Calculated properties

According to G0W0+BSE, InAlB2N4 (space group Pm) has a n(589 nm) with excitonic effects of 2.350.

According to HSE06+BSE, post-perovskite MgGeO3 (space group Cmcm) (+1% biaxial strain in the (100) plane) has a n(589 nm) with excitonic effects of 1.992. When unstrained MgGeO3 (phase not stated) is measured, the refractive index is 1.755 (at 589 nm, middle principal value).